Computed values

According to PBEsol + Kubo-Greenwood, Al randomly substituted for V in Al3V (I4/mmm) (6.2 point defects per 100 sites of the D0₂₂ lattice, corresponding to 25% of the vanadium sites, atomic motion neglected, mean over crystal directions) (remark: not checked against measurements; unreliable and perhaps mostly an artifact, as the method gives even the perfect crystal a sizable resistivity; the host has few or slow carriers, so it may be off severalfold) has an electrical resistivity in the T → 0 limit of 235 uOhm cm and a ratio of residual resistivity ρ0 to defect content of 38 μΩ cm per % of sites.